Crystal, Symmetry, Case, Method, Remark, Result
diamond cubic silicon, Fd-3m, "Se–O defect pair (Se_Si–O_i), μ_tot(q = +1) = 1 μB, μ_tot(q = 0) = 0 μB", DD-r2SCAN, "such barriers missed their lab check, and real ones can be far lower", "Marcus electron-capture barrier, q = +1 0.52 eV"
baddeleyite-type hafnia, -, "Te-for-O substitution (Te_O), on O bonded to 4 Hf at 2.20 Å on average, magnetization 1 μB per cell at charge +3 and 0 μB per cell at charge +2, not the lowest-energy form at charge +2", DD-r2SCAN, "it has rearranged away from the named sites; one charge is never the lowest (negative U); such barriers missed their lab check, and real ones can be far lower", "Marcus electron-capture barrier, q = +3 1.16 eV"